DFT results

When 1,3-cyclohexadiene adsorbed on Ir(100) (chd: 1,3-cyclohexadiene) is calculated with rev-vdW-DF2, the shortest C-Ir distance (adsorbate C, surface Ir) is 2.15 angstrom and the longest C-C bond length in the adsorbate is 1.53 angstrom.